Computed values

Ti4PtNiAl6 (Imm2) (+0.5% biaxial strain in the (001) plane) was studied in DFT-HSE06, where its density of states within about 0.4 eV of the Fermi energy equals 0.465 states/eV per atom, its energy relative to the unstrained structure equals 0.597 meV atom⁻¹ and its mean biaxial stress (tension positive) equals 1.169 GPa. tetragonal CdRuNi2C (P4/mmm, no. 123) was studied in DFT-PBEsol, where its K0 equals 227 GPa. monoclinic Al2Hf2O7 (C2/m, no. 12) was studied in GW (G₀W₀@PBEsol), where its calculated smallest direct gap equals 5.407 eV. anatase (titania) was studied in DFT-PBEsol, where its K0 equals 190 GPa. Experimentally, it has a bulk modulus of 190 GPa (anatase, 298 K, isothermal). Within DFT (LDA), RbBrCl2 (R-3m) (+2% biaxial strain in the (0001) plane, other dimensions held) is found to have an electron effective mass of 0.90 m_0. trigonal LaNiO6Br (P312, no. 149) (↑↑↓ spin order) was studied in DFT-r2SCAN, where its net magnetization equals 0.07 μ_B/atom. tetragonal Ce2CuO4 (I4/mmm, no. 139) was studied in MACE-MPA-0 (machine-learned potential), where its shear modulus (VRH average) equals 55.51 GPa, its E_VRH equals 147.2 GPa, its elastic stiffness c11 equals 245.4 GPa, its elastic stiffness c12 equals 147.4 GPa, its elastic stiffness c13 equals 72.79 GPa and its elastic stiffness c33 equals 210.6 GPa. Within MN15-L, tetragonal Mn2CoInN (P4/mmm, no. 123) (remark: doubtful) is found to have a density of states within about 0.2 eV of the Fermi energy of 0.701 states/eV per atom, a spin polarization near the Fermi level of 19.91 % and a largest local spin magnetic moment μ_spin of 3.468 μ_B. Within RPA@r²SCAN, Sc2Te3 (Fmm2) is found to have an enthalpy of formation of -1.36 eV atom⁻¹. orthorhombic Pb4SnSe2Te3 (Imm2, no. 44) (+4.5% biaxial strain parallel to (010)) was studied in DFT-r2SCAN, where its mean atomic volume equals 35.0 Å³ per atom. Within SCAN, HgLi2AcBi2 (P-3m1) is found to have an enthalpy of formation of -0.66 eV atom⁻¹. Within DFT-PBEsol, tetragonal InSe (indium(II) selenide) (I4/mmm, no. 139) (-0.5% biaxial strain parallel to (001)) is found to have a mean atomic volume of 24.1 Å³ per atom. orthorhombic AgC2N3 (silver(I) dicyanamide) (Cmcm, no. 63) (uniaxial strain ∥ [001]: -1%) was studied in DFT-r2SCAN, where its mean strain normal to the load axis equals 0.453 %. Kr (P63/mmc) was studied in HSE06+D3, where its lowest optical-branch frequency at the BZ center (negative for an imaginary mode) equals 18.29 1/cm. Within DFT-r2SCAN, rhombohedral CsIn4I5 (R-3m, no. 166) is found to have an enthalpy of formation of -0.87 eV atom⁻¹. monoclinic CaPb3Ge2O8 (C2, no. 5) (uniaxially strained by +1% along [010], zero transverse strain) was studied in DFT-PBEsol, where its energy relative to the unstrained structure equals 0.508 meV atom⁻¹ and its uniaxial stress (tension positive) equals 1.055 GPa.